bare Mo(110) versus amorphous Si3N4 with 4.3 NH2 and 4.3 NH per nm², initial uptake of tricarbonyl(cycloheptatriene)molybdenum after the inhibitor butanal (100 Pa; a full layer wherever it stays), precursor at 10 Pa by transition-state theory on r2SCAN+rVV10 (no better than guessing on published processes) (remark: this method missed its lab check on sticking probabilities; first steps on ideal surfaces, not a film's selectivity; one patch of a glass that a learned potential made; the slab has a lower form; this approach missed its lab check on selectivity; uptake on Mo(110) may be too low) -> log10[uptake rate on Mo(110) / uptake rate on Si3N4] at 150 °C -35.7, log10[uptake rate on Mo(110) / uptake rate on Si3N4] at 250 °C -29.4, log10[uptake rate on Mo(110) / uptake rate on Si3N4] at 350 °C -25.1